{"formula": "orthorhombic Y₂AuGe", "sg": "No. 38", "xc": "DFT-PBEsol", "remark": "without LO-TO splitting", "ω_max(Γ) [cm⁻¹]": 188}
{"formula": "triclinic Ag₂CdGeS₂TeSe", "sg": "No. 1", "xc": "DFT-r2SCAN", "volume [Å3/atom]": 25.8}
{"formula": "Pb3Sn3SeS5", "sg": "Cm", "case": "+0.75% biaxial strain in the (100) plane", "xc": "MACE-MPA-0 (machine-learned potential)", "E_strain [meV atom⁻¹]": 0.342, "average in-plane normal stress (+ tensile, − compressive) [GPa]": 0.254}
{"formula": "rhombohedral NiRhF₆", "sg": "No. 148", "case": "(0001)-plane biaxial strain: +1.2%", "xc": "MS0", "largest on-site spin moment [μ_B]": 1.794}
{"formula": "rhombohedral TaWMoAs₃", "sg": "No. 146", "xc": "MS-PBEl", "density of electronic states g(E) within roughly 0.2 eV on either side of the Fermi level [states/eV per atom]": 0.571}
{"formula": "CaZnP", "sg": "C2/m", "xc": "DFT-HSE06", "volume [Å3/atom]": 21.4}
{"formula": "orthorhombic HfSc₃Ni₂", "sg": "No. 42", "xc": "DFT-PBEsol", "lowest zone-center optical phonon frequency (negative if imaginary) [cm⁻¹]": 75.12}
{"formula": "rhombohedral BaNiSi₂", "sg": "No. 160", "xc": "SevenNet-0 (machine-learned potential)", "isotropic shear modulus μ (Hill approximation) [GPa]": 10.84, "aggregate Young's modulus Y (VRH) [GPa]": 30.89, "c11 [GPa]": 97.37, "c12 [GPa]": 84.36, "c13 [GPa]": 46.82, "c33 [GPa]": 81.30}
{"formula": "beta-HfMo2O8", "sg": "C2/c", "case": "+2% biaxial strain in the (001) plane", "xc": "DFT-PBEsol", "lowest zone-center optical phonon frequency (negative if imaginary) [cm⁻¹]": 66.66}
{"formula": "orthorhombic SnGe₈Pb₃", "sg": "No. 25", "xc": "SevenNet-0 (machine-learned potential)", "remark": "doubtful: it relaxed to a cell whose proportions differ from the given one's by over 8%", "volume [Å3/atom]": 29.4}
{"formula": "triclinic GaPSSe₃", "sg": "No. 1", "xc": "DFT-r2SCAN", "polycrystalline shear wave velocity [km/s]": 2.021, "Debye characteristic temperature from elastic data [K]": 225.2}
{"formula": "tetragonal LaPdMnGe₂", "sg": "No. 119", "case": "(110)-plane biaxial strain: +1%", "xc": "DFT-PBEsol", "remark": "without LO-TO splitting", "ω_max(Γ) [cm⁻¹]": 230}
{"formula": "AgCuNiSnTe4", "sg": "I-4", "xc": "EV93", "density of electronic states g(E) within roughly 0.2 eV on either side of the Fermi level [states/eV per atom]": 0.716}
{"formula": "In6N3PAs2", "sg": "P31m", "xc": "PET-MAD-S 1.6 (machine-learned potential)", "c44 [GPa]": 26.09, "Poisson's ratio (Voigt–Reuss–Hill average)": 0.323, "Vickers hardness (empirical model) [GPa]": 5.090, "longitudinal acoustic velocity (polycrystalline average) [km/s]": 4.637, "polycrystalline shear wave velocity [km/s]": 2.372, "Debye characteristic temperature from elastic data [K]": 286.5}
{"formula": "Ta2CoAl3", "sg": "R-3m", "case": "at 7.5 GPa", "xc": "EAM (force field)", "remark": "doubtful: it relaxed to a cell whose proportions differ from the given one's by over 8%", "volume [Å3/atom]": 15.1}
{"formula": "monoclinic Tl₂SnPbTe₃", "sg": "No. 8", "xc": "DFT (LDA)", "volume [Å3/atom]": 32.4}
{"formula": "monoclinic C₂HgN₂Te₂", "sg": "No. 14", "xc": "GW (G0W0 from HSE06)", "theoretical direct band gap [eV]": 3.701}
{"formula": "orthorhombic AlB₂N₃", "sg": "No. 36", "case": "at p = 12 GPa", "xc": "G0W0+BSE", "binding energy Eb of the lowest-energy direct exciton [eV]": 0.503, "n at 589 nm including e–h interaction": 2.135}
{"formula": "In3GaAsBi3", "sg": "R3m", "xc": "DFT (LDA)", "isotropic shear modulus μ (Hill approximation) [GPa]": 18.30, "aggregate Young's modulus Y (VRH) [GPa]": 48.29, "c11 [GPa]": 70.77, "c12 [GPa]": 34.69, "c13 [GPa]": 27.98, "c33 [GPa]": 78.52}
{"formula": "PdPtAgS3", "sg": "C2/m", "xc": "DFT-HSE06", "E_form [eV atom⁻¹]": -0.41}
{"formula": "monoclinic ordered Mg₀.₂₅Cd₀.₅Hg₀.₂₅Te", "sg": "No. 6", "xc": "BEEF-vdW", "lowest zone-center optical phonon frequency (negative if imaginary) [cm⁻¹]": 19.39}
{"formula": "orthorhombic Ni₂AuCu", "sg": "No. 65", "xc": "LAK", "density of electronic states g(E) within roughly 0.2 eV on either side of the Fermi level [states/eV per atom]": 0.574, "electron spin polarization in an energy window around EF [%]": -54.20, "largest on-site spin moment [μ_B]": 0.774}
{"formula": "orthorhombic Ti₂NbSn", "sg": "No. 40", "xc": "DFT-PBEsol", "E_form [eV atom⁻¹]": -0.31}
{"formula": "monoclinic K₂CaSnO₄", "sg": "No. 10", "xc": "MACE-MPA-0+D3(BJ) (machine-learned potential)", "isotropic shear modulus μ (Hill approximation) [GPa]": 46.97, "aggregate Young's modulus Y (VRH) [GPa]": 117.6, "Poisson's ratio (Voigt–Reuss–Hill average)": 0.252, "longitudinal acoustic velocity (polycrystalline average) [km/s]": 5.832, "polycrystalline shear wave velocity [km/s]": 3.360, "Debye characteristic temperature from elastic data [K]": 450.2}